Calculated properties

InGaZnO4 in the amorphous state, O atom (bonded to 2 Ga and 2 Zn; 3.80 Å from the defect) at an O vacancy (charge 0; the missing O was bonded to 1 In, 2 Ga and 1 Zn; nearest metals Ga at 1.5 Å, Ga at 1.7 Å, Zn at 2.2 Å, In at 2.4 Å and Ga at 3.5 Å) / HSE06 on r²SCAN geometries (remark: such values missed their lab check; a learned potential made the glass) / ¹⁷O quadrupolar coupling constant C_Q -3.29 MHz
amorphous 2:1:1 indium-gallium-zinc oxide, O atom (bonded to 3 In and 1 Ga; 2.99 Å from the defect) at an O vacancy (charge 0; the missing O was bonded to 3 In and 1 Zn; nearest metals Zn at 1.7 Å, In at 2.1 Å, In at 2.1 Å, In at 2.6 Å and In at 3.5 Å) / DFT (r2SCAN) (remark: such values missed their lab check; a learned potential made the glass) / ¹⁷O quadrupolar coupling constant C_Q -2.76 MHz / electric field gradient asymmetry parameter 0.87